First-principles data

Crystal; Functional; Remark; Zero-point vibrational energy (ZPVE) correction at the penetration transition state, referenced to the free gas [eV]
one N2 molecule on free-standing pristine graphene; r2SCAN+rVV10; "bonds of the sheet break open; the gas bonds to the opening on its way, and may stay there"; 0.187
one Ne atom + free-standing SV graphene (one C vacancy); r2SCAN+rVV10; a lower path may be missing; 0.051